| formula | system | theory | remark | result |
|---|---|---|---|---|
| SiH2CH3 adsorbed on Si-terminated MnP-type RhSi(011) (axes b < a < c) precovered with 8.8 Cl per nm² | 1.58 nm² cell | r2SCAN+rVV10//rev-vdW-DF2 | the same calculation in rev-vdW-DF2 missed its lab check on clean surfaces | formation energy relative to CH4(g), SiH4(g) and H2(g) -0.67 eV; shift in adsorption energy vs. the clean surface (positive if weaker) 0.47 eV |
| Zr(CH3O)(MeCp)(CH3) adsorbed on Si-terminated ZrSi2(021) (axes c < a < b) | - | optB88-vdW//rev-vdW-DF2 | the same calculation in rev-vdW-DF2 missed its lab check | E_f (vs. Zr(s), CH4(g), H2O(g), H2(g)) 3.45 eV |
| CHCHCCC adsorbed on Co/Si-terminated CoSi2(110) | - | rev-vdW-DF2 | this method missed its lab check | reaction energy of formation from gaseous CH4 and gaseous H2 6.23 eV |
| NH2 adsorbed on Rh(211) precovered with 1.7 hfac per nm² | 1.78 nm² cell, hfac: hexafluoroacetylacetonate | optB88-vdW//rev-vdW-DF2 | the same calculation in rev-vdW-DF2 missed its lab check on clean surfaces; the layer has a lower arrangement that the search missed; the search may have missed a lower arrangement of the layer | reaction energy of formation from gaseous NH3 and gaseous H2 -1.10 eV |